Q: What does PBEsol ΔSCF on r2SCAN+rVV10 geometries give for a surface W atom (bonded to 10 W, and to 2 Cl of the adsorbate; 0.1 Å above the adsorbate-free surface's top heavy atom) beside reacted PCl3 (split into P (on W) and 3 × Cl (on W)) on bare W(110) (coverage 0.88 per nm²) (remark: its lab check passed, but had no case like this; other products may be lower)?
A: The binding energy of the W 4f7/2 photoemission line (zero at the Fermi level, calibrated using one measured line) is 31.40 eV and the binding energy offset of the tungsten 4f7/2 photoemission peak from the substrate's own peak is 0.01 eV.